Compound, System, Theory, Remark, Result
a-SiO₂ (4.1 OH/nm²), "reaction Ru(chd)(CO)3 → Ru(chd)(CO)2* + CO (Ru(chd)(CO)3 = tricarbonyl(1,3-cyclohexadiene)ruthenium) at a full inhibitor layer of butylphosphonic acid (bound by BuPO3H2 + OH* → PC4H10O3* + H2O; 3.4 per nm²), less one molecule per cell,, 1.45 nm² periodic slab model", ωB97M-V//r2SCAN+rVV10, "not checked against measurements; from a constrained structure, not a true saddle; one patch of a glass that a learned potential made; the slab has a lower form", "apparent activation energy relative to the separated reactants 0.96 eV; energy barrier with respect to the adsorbed state 1.90 eV; increase in TS energy caused by the inhibitor, relative to the uninhibited surface, each at its best site 0.37 eV"
bare Ru(0001), "reaction HfCpCl3 → Hf(C5H5)Cl2* + Cl* (HfCpCl3 = trichloro(cyclopentadienyl)hafnium), 1.01 nm² cell", r2SCAN+rVV10, this method missed its lab check on barriers, apparent activation energy relative to the separated reactants -2.88 eV
"amorphous Si₃N₄ film surface with NH₂ and NH site densities of 4.3 and 4.3 nm⁻², respectively", "reaction [C5H7O2]* + MoCp2H2 → H* + [C5H7O2]MoH(C5H5)2 (MoCp2H2 = bis(cyclopentadienyl)dihydridomolybdenum) at a full inhibitor layer of acetylacetone (enol) (bound by Hacac + NH2* → C5H7O2* + NH3; 3.4 per nm²), 1.16 nm² periodic slab model", rev-vdW-DF2//r2SCAN+rVV10, "not checked against measurements; a structure isn't fully relaxed; from a constrained structure, not a true saddle; its edge-sharing tetrahedra may be unusually reactive; one patch of a glass that a learned potential made; the slab has a lower form", apparent activation energy relative to the separated reactants 5.73 eV; energy barrier with respect to the adsorbed state 6.34 eV